DFT results

RPBE-D3//r2SCAN+rVV10 gives SiMe2Cl2 adsorbed on α-cristobalite SiO2(101) with 2.4 OSiMe3 and 2.4 OH per nm² (undissociated, 0.61 molecules/nm²) (remark: not checked against measurements; one of several forms of this termination) an adsorption energy (negative if bound) of -0.43 eV. rev-vdW-DF2//r2SCAN+rVV10 predicts that atomic N on m-HfO2(001) with 7.6 bridging OH per nm² (hydroxylated surface) (coverage of 0.95 nm⁻²) (remark: not checked against measurements; a bond of the surface opens) has an adsorption energy (negative if bound) of -1.94 eV and an adsorption energy (against half a free N2 molecule) of 3.22 eV. HSE06-D3//r2SCAN+rVV10 gives SiH2(NEt2)2 adsorbed on fluorinated α-Al2O3(0001), with 15.3 bridging F per nm² (undissociated, 0.73 molecules/nm²) (remark: not checked against measurements) an adsorption energy (negative if bound) of -0.68 eV. HSE06-D3//r2SCAN+rVV10 gives InMe3 adsorbed on bare Si(100), with buckled dimers (p(2×2)) (coverage 0.85 per nm², intact) (remark: the same calculation in r2SCAN+rVV10 missed its lab check; at best metastable, as a reacted form is lower in r2SCAN+rVV10) an adsorption energy (negative if bound) of -0.75 eV.